| crystal | symmetry | method | bulk modulus [GPa] | experiment |
|---|---|---|---|---|
| anhydrite III (calcium sulphate) | P6₂22 | DFT-r2SCAN | 66 | CaSO4 (anhydrite, Cmcm): bulk modulus 54 GPa |